Compound  Case  Method  Remark  Result
hydrogen interstitial defect in a-In-Ga-O, In/Ga = 1/2  -  HSE06 (relaxed in HSE06)  a learned potential made the glass; not checked against measurements; some of its traps are shallow in r2SCAN, and may ionise in a larger cell  std. dev. across sites of the relative energy of OH with two neighboring trapped electrons vs. the hydride (charge -1) 0.39 eV
isolated neutral Br–Y atom pair  lowest electronic state found, relative to the separate atoms  scalar-relativistic CCSD(T)  not checked against measurements; less sure, as one determinant describes the pair poorly  E_int at R = 1.2 Å 83.90 eV